First-principles data

Within r2SCAN meta-GGA, rhombohedral CoWF$_6$ in #148 (remark: without LO-TO splitting) is found to have a highest-frequency Γ mode without LO–TO splitting of 606 cm^-1. Within r2SCAN meta-GGA, tetragonal ordered Mg$_{0.4}$Cd$_{0.6}$Se in #119 ((001) plane strained biaxially by -0.5%) (remark: without LO-TO splitting) is found to have a highest-frequency Γ mode without LO–TO splitting of 320 cm^-1. Within SevenNet-l3i5+D3(BJ) (machine-learned potential), GeInSbSe in P3m1 (remark: without LO-TO splitting) is found to have a highest-frequency Γ mode without LO–TO splitting of 225 cm^-1. Within r2SCAN meta-GGA, orthorhombic Hf$_3$MoSi$_2$ in #65 (remark: without LO-TO splitting) is found to have a highest-frequency Γ mode without LO–TO splitting of 335 cm^-1. cubic MnRuNiAl in #216 (+2.25% uniaxial deformation along [001]) was studied in SevenNet-0 (machine-learned potential) (remark: without LO-TO splitting), where its highest-frequency Γ mode without LO–TO splitting equals 286 cm^-1. Within r2SCAN meta-GGA, tetragonal ordered In$_{0.5}$Ga$_{0.5}$BN$_2$ in #121 (pressure: 3 GPa) (remark: without LO-TO splitting) is found to have a highest-frequency Γ mode without LO–TO splitting of 918 cm^-1. Within vdW-DF-cx, tetragonal CsMg$_4$PAs$_2$ in #123 (pressure: 4.5 GPa) (remark: without LO-TO splitting) is found to have a highest-frequency Γ mode without LO–TO splitting of 353 cm^-1. Within DFT-LDA, tetragonal ordered LiMg$_{0.5}$Zn$_{0.5}$As in #115 (remark: without LO-TO splitting) is found to have a highest-frequency Γ mode without LO–TO splitting of 419 cm^-1.